DFT results

compound; system; method; remark; result
zircon-type hafnium(IV) silicate; P atom occupying a Si lattice site next to an Al atom occupying a Si lattice site (PSi–AlSi), charge +1, spin 1/2, about Cs symmetry, nucleus: P with 4 O at 1.54 Å, part of the defect, 5.23 Å from the atom with the most spin; r2SCAN on HSE06 geometries; -; net spin on the atom (in its Voronoi cell) 0.000 electrons
hydroxylated α-Al2O3 substrate, (0001) face, bridging OH site density 15.3 nm⁻²; "reaction O-H* + [Cu(iPr-amd)]2 → O-Cu2(iPr-amd)* + HiPr-amd (first ligand exchange; iPr-amd = N,N'-diisopropylacetamidinato), in-plane supercell area 1.37 nm²"; r2SCAN+rVV10; -; "H-N distance at the transition state (a bond that the reaction forms) 1.08 Å; Cu-O distance at the transition state (a bond that the reaction forms) 2.44 Å; O-H distance at the transition state (a bond that the reaction breaks) 1.71 Å; Cu-N distance at the transition state (a bond that the reaction breaks, shortest of 3) 1.89 Å; Cu-N distance at the transition state (a bond that the reaction breaks, longest of 3) 3.12 Å; lower bound on the transition state's imaginary frequency 83 cm-1"
5-fold site on the FeF3(01-12) surface; reaction FeCl2* + F* + SiCl4(g) → FeCl3* + SiFCl3(g) at a top Fe atom (originally bonded to 5 F), 1.33 nm² slab cell; r2SCAN+rVV10; "not checked against measurements; a state may be metastable"; reaction energy of the ligand's uptake 0.57 eV
the gas-phase oxidative addition Pt(CH2CHCH2)2 + SiH4 → PtH(CH2CHCH2)2(SiH3); -; r2SCAN-D4//ωB97X-D3(BJ); the same calculation in ωB97M-V missed its lab check on activation energies; activation enthalpy at 298 K (from separated reactants, singlet path) 29.2 kJ/mol
reactant-side complex (gas-phase silylation, NiCl2 + Si2Cl6 → Ni(SiCl3)Cl + SiCl4); S = 1; r2SCAN-D4//ωB97X-D3(BJ); not checked against measurements; enthalpy at 298 K relative to the separated reactants -29.5 kJ/mol
one Bi adatom at the triangular-microfaceted B step of the Au(111) surface; -; transition-state theory on PBEsol with r2SCAN+rVV10's prefactor; "the same calculation in r2SCAN+rVV10 missed its lab check on barriers; only a scale, as the barrier is under 3 kT"; "rate per path of hopping on the terrace (250 °C) 1.5e+11 s⁻¹; rate per path of hopping on the terrace (400 °C) 2.5e+11 s⁻¹"
shorted capacitor of tetragonal (P4mm) BaTiO3 (001) between Ru(0001) electrodes; 11 cation planes thick, ending in BaO, hcp Ru strained to fit the film, single domain; PBEsol on r2SCAN+rVV10 geometries; "the same calculation in r2SCAN+rVV10 missed its lab check; an interface reacted; includes any change in the interface's bonding"; change in the electron barrier on polarization switching (pointing away from the electrode minus toward it) -0.14 eV
amorphous In-Zn oxide (In:Zn = 5:1); O atom (bonded to 3 In at 2.01 to 2.17 Å), defect-free, quenched sample 3; r2SCAN with semicore states; "such values missed their lab check; a learned potential made the glass"; quadrupole coupling C_Q of ¹⁷O -3.63 MHz
amorphous InGaZnO4 with 6.9 OH per nm²; band of the torsion of OH bonded to Ga (one mode per cell) at the reacting site before the step O-GaMe2* + H2O → O-GaMe(OH)* + CH4 (earlier: GaMe3 binds at O-H and loses Me as CH4), 1.2 nm² cell; DFT (PBEsol); "not checked against measurements; one small patch, and a learned potential made the glass; noisy force constants; rough, from few k-points"; infrared intensity (per cell, summed over both in-plane directions) 95 km/mol
nitrogen on the oxygen site near the interface of a-Al2O3 on a-In3GaZn2O8; distance to interface 1 = 2.4 Å, in a-In3GaZn2O8, nearest neighbors 2 × Ga, 1 × Zn; HSE06 hybrid DFT; "one site in one model; this method missed its lab check"; isotropic N-14 hyperfine coupling of the atom with the most spin (charge state +4) 42.5 MHz
Nb adatom on free-standing 1L 1H-WSe2 with a WSe6 nanopore (one W and all six Se bonded to it absent); -; HSE06+rVV10 on r2SCAN+rVV10 geometries; "the same calculation in r2SCAN+rVV10 missed its lab check; the top is a crossing of two electronic states; includes a lasting relaxation of the sheet; the empty opening is metastable"; "energy relative to the free atom (at the transition state for passing through) -7.58 eV; energy relative to an adatom on the pristine sheet (at the transition state for passing through) -5.82 eV"
α-cristobalite SiO2(101) with a single-silanol density of 4.9 nm⁻²; band of the O-H stretch of weakly hydrogen-bonded OH bonded to Si (one mode per cell) at the reacting site after the step O-MoCl4* + H2S → O-MoCl3(SH)* + HCl (earlier: MoCl5 binds at O-H and loses Cl as HCl), 1.6 nm² per periodic cell; DFT (PBEsol); the product may have lower forms; mean length of the stretching bonds 0.985 Å
tetragonal (P42/nmc) ZrO2 with Ba on 3.12% of the cation sites and W on 3.12% of the cation sites; stress-free, one quasi-random Zr30BaWO64 cell; r2SCAN meta-GGA; not checked against measurements; computed band gap (counting any defect levels) 3.4 eV
C dangling bond (backed by three Si, a C adatom over a second-layer C) with added F near the interface of nitrided SiO2 on the polar faces of 4H-SiC; 0.4 Å into the amorphous SiO2 from interface 1, the Si face, (0001), of 4H-SiC against nitrided SiO2; HSE06 hybrid DFT; one site in one model; "net spin moment (charge state +2) 0.00 μB; length of the F atom's shortest bond, to C (charge state +2) 1.383 Å; intrinsic atomic orbital (IAO) charge of the F atom (charge state +2) -0.28 e"
reaction CH3OH* → CH3* + OH* on Ru(0001) precovered with 1.9 chd per nm²; 1.59 nm² cell, chd: 1,3-cyclohexadiene; optB88-vdW//rev-vdW-DF2; not checked against measurements; reaction energy (each species adsorbed separately) -0.77 eV
zincblende indium monophosphide; Sr atom occupying an In lattice site (SrIn), q = -1, defect density 1×10²⁰ cm⁻³, without phonon-carrier scattering; HSE06 (partly with r2SCAN force constants) + T-matrix and Boltzmann transport; "the same calculation in r2SCAN missed its lab check on dopants that give free carriers; the defect's scattering is probably a little low"; "mean phonon-defect scattering rate (0.5 THz) 0.23 ns⁻¹; mean phonon-defect scattering rate (1 THz) 9.5 ns⁻¹; mean phonon-defect scattering rate (1.5 THz) 110 ns⁻¹; mean phonon-defect scattering rate (2 THz) 67 ns⁻¹; mean phonon-defect scattering rate (3 THz) 38 ns⁻¹"